Computed values

| compound | symmetry | theory | formation energy per atom [eV/atom] |
|---|---|---|---|
| Ba$_2$HfO$_4$ | I4/mmm | DFT-HSE06 | -3.23 |
| Lu2Sc4WN8 | Cm | DFT-r2SCAN | -1.76 |
| Li$_3$GeBO$_5$ | Pna2$_1$ | B3LYP | -2.29 |
| Sc$_3$NbC$_3$ | Pm$\bar{3}$m | DFT-r2SCAN | -0.68 |
| NaSn$_2$As$_2$ | R$\bar{3}$m | DFT-r2SCAN | -0.32 |
| KMo2(PO4)3 | C2 | r2SCAN+U | -2.39 |
| Li4MgSb2 | R-3m | DFT-HSE06 | -0.67 |
| TlMo$_2$O$_5$ | C2/m | DFT-r2SCAN | -1.79 |
| PZT 75/25 | Pm | DFT-HSE06 | -2.49 |
| Li2Mg3Hg3SiS9 | Cm | r2SCAN+rVV10 | -0.99 |
| Sr7Pb2Ta2N6 | C2 | r2SCAN+rVV10 | -1.15 |
| Mg$_6$Rh | Cmcm | DFT-r2SCAN | -0.20 |
| Ag$_2$BiIClF$_3$ | P$\bar{1}$ | DFT-HSE06 | -1.45 |
| RhIr2 | P63/mmc | DFT-r2SCAN | 0.00 |
| CaPd$_3$Ti$_4$O$_{12}$ | Im$\bar{3}$ | DFT-HSE06 | -2.34 |
| CrCoSi$_2$ | P2$_1$ | DFT-r2SCAN | -0.27 |
| NdRuGe | P4/nmm | DFT-r2SCAN | -0.72 |
| ditungsten trinitride | P6$_3$/mcm | DFT-r2SCAN | -0.57 |
| YbCoGe$_2$ | Cmcm | DFT-r2SCAN | -0.51 |
| TiBeCd7Si7As12P4 | P1 | B3LYP | -0.23 |
| boron monoselenide | P$\bar{6}$2c | r2SCAN+rVV10 | -0.20 |
| LiScU$_2$O$_4$Cl$_8$ | P$\bar{1}$ | r2SCAN+rVV10 | -2.53 |
| Ca4La4IrPd31Al8 | Pmmm | DFT-r2SCAN | -0.78 |
| Sr$_3$O$_2$(SO$_4$) | Cmc2$_1$ | DFT-HSE06 | -2.41 |